Formula	Case	Theory	Remark	Shortest In-C bond distance [angstrom]	Distance from In to its farthest bonded C neighbor [angstrom]	r(In_ads–F_surf) [angstrom]	Height above the topmost non-hydrogen atom of the adsorbate-free surface [angstrom]
AlN(0001) slab with three F adatoms per four first-layer Al atoms	In atom (bonded to 2 C, and to F of the surface) of intact adsorbed InMe3, θ = 1.00 nm⁻²	r²SCAN+rVV10	the slab has an unscreened polarization field; partly dissociated, with a bond stretched by over 18%; at best metastable, as a reacted form is lower; a bond of the surface opens	2.11	2.14	2.20	1.6